Computed values

| crystal | space group | system | method | remark | result |
|---|---|---|---|---|---|
| BiSb3Se6 | P21/m | - | MACE-MPA-0 (machine-learned potential) | - | bulk modulus 17 GPa |
| M'-YTaO4 | P2/c | Na substituting for Ta, 25% Na | hybrid DFT (HSE06) | - | lattice constant a 5.041 Å; lattice constant b 5.564 Å; lattice constant c 5.441 Å; mean distance from the doped site to its 6 nearest neighbours 2.252 Å; change in volume per atom 3.250 % |
| AlP | P42/mnm, #136 | point defect S_P, 1 in 32 | PET-OMAD-S (machine-learned potential) | - | substitution energy -0.9 eV |
| ordered Rb0.5K0.5SbS2(100) | C2, #5 | 11.4 Å film | r²SCAN+D3(BJ) | - | electron affinity 3.0 eV |
| Ti2NbZn3 | P4/mmm, #123 | - | hybrid DFT (HSE06) | - | density of states within about 0.4 eV of the Fermi level 0.587 states/eV per atom |
| MoNi14Ga | P4/mmm | neutral Ni vacancy (site 2 of 5), 32-atom cell, from the pure elements | DFT-PBEsol | - | formation energy 1.4 eV |
| NiAg5Au2In16 | I222 | - | DFT-PBEsol | - | volume 21 Å³ per atom |
| NaCd4As3 | R-3m, #166 | point defect In_Cd (4-fold site), 1 in 16 | r²SCAN+D3(BJ) | - | substitution energy 0.3 eV |
| Ca2Cu4Zn3Al | P-4m2, #115 | neutral point defect Cu_Zn (4-fold site), 30-atom cell, from the pure elements | SevenNet-l3i5 (machine-learned potential) | - | formation energy 0.4 eV |
| Ag3GaAl2 | Pmmn | (010) surface, 13.1 Å film | hybrid DFT (HSE06) | doubtful: it includes the strain energy of another functional's geometry | surface energy 0.9 J/m² |
| U2PtC2(110) | I4/mmm, #139 | 9.8 Å film | DFT-PBEsol | - | work function 2.8 eV |
| YPd2Au8(100) | C2/m, #12 | 14.4 Å film | DFT-PBEsol | - | density of states within about 0.2 eV of the Fermi level 0.387 states/eV per atom |
| BaLaTe2(11-20) | R-3m, #166 | 11.6 Å film | DFT (r2SCAN) | doubtful | density of states within about 0.2 eV of the Fermi level 0.562 states/eV per atom |
| UFe2B6 | Immm | Ni substituting for Fe, 25% Ni | rVV10 | - | density of states within about 0.4 eV of the Fermi level 0.701 states/eV per atom; spin polarisation near the Fermi level 21.91 %; net spin moment of the cell 2.606 μB; largest spin moment on one atom 1.137 μB |
| Sc3InAl2N6 | Pm, #6 | point defect Mg_Sc (site 2 of 3), 1 in 12 | hybrid DFT (HSE06) | - | calculated widest gap near the Fermi level 2.422 eV; calculated gap between filled and empty levels 0.000 eV |
| In3Al2N2P3(010) | Imm2, #44 | 5.8 Å film | r²SCAN+rVV10 | - | electron affinity 4.4 eV |
| MnCoNi2 | P4/mmm, #123 | - | PBEsol+DMFT | - | largest lasting moment of a d shell in the paramagnet 2.984 μB; largest instantaneous moment of a d shell 3.296 μB |
| Ti4Nb3Pt2(0001) | P-3m1, #164 | 8.4 Å film | hybrid DFT (HSE06) | doubtful: it includes the strain energy of another functional's geometry | surface energy 4.0 J/m² |
| TaNbIn(100) | I4mm, #107 | 6.9 Å film | hybrid DFT (HSE06) | - | calculated band gap 0.0 eV |
| AgSbS | Pnma, #62 | - | DFT-PBEsol | - | formation energy -0.1 eV per atom |
| HfZr2Pd4As4 | P1, #1 | neutral point defect Zr_i, 33-atom cell | DFT (r2SCAN) | - | largest shift of a host atom 0.099 Å |
| MnP-type PdSi | Pnma, #62 | - | hybrid DFT (HSE06) | - | density of states within about 0.2 eV of the Fermi level 0.198 states/eV per atom |
| K2PtIBr3 | Amm2 | - | DFT (LDA) | doubtful: it includes the strain energy of another functional's geometry | formation energy -1.3 eV per atom |
| BeSnPAs | I212121, #24 | point defect Ga_Sn, 1 in 8 | DFT-PBEsol | doubtful | substitution energy 0.0 eV |
| NiO2F(110) | C2221, #20 | 4.0 Å film | DFT-PBEsol | - | density of states within about 0.2 eV of the Fermi level 0.367 states/eV per atom; spin polarisation near the Fermi level -11.58 %; largest spin moment on one atom 0.755 μB |
| DyCo2Ge2 | I4/mmm | (100) surface, 3.9 Å film | DFT-PBEsol | doubtful | net magnetic moment 1.1 μB per atom |
| Nb3S5 | P1, #1 | point defect Ta_Nb (site 3 of 6), 1 in 12 | DFT (r2SCAN) | - | substitution energy 0.2 eV |
| Zr2Se(11-20) | P63/mmc, #194 | 5.2 Å film | HISS | doubtful: it includes the strain energy of another functional's geometry | surface energy 1.7 J/m² |
| ScRu2Ga2 | P4/mbm, #127 | point defect Sn_Ga, 1 in 12 | optB88-vdW | - | density of states within about 0.4 eV of the Fermi level 0.444 states/eV per atom |
| Pb2CdSnTe4(110) | P4mm, #99 | 6.3 Å film | DFT (r2SCAN) | - | mean distance to the nearest neighbour 2.944 Å; distance between the film's outermost nuclei 3.483 Å; shortest distance between two atoms 2.857 Å |
| β-H2CoO2 | - | two-dimensional (2D) nanosheet, 2 layers | r²SCAN+rVV10 | - | cleavage energy 0.7 J/m² |
| ZnCr2Te4 | Fd-3m, #227 | neutral point defect v_Te, 28-atom cell | DFT (r2SCAN) | - | density of states within about 0.4 eV of the Fermi level 0.225 states/eV per atom; spin polarisation near the Fermi level 93.60 %; net spin moment of the cell 25.96 μB; largest spin moment on one atom 3.601 μB |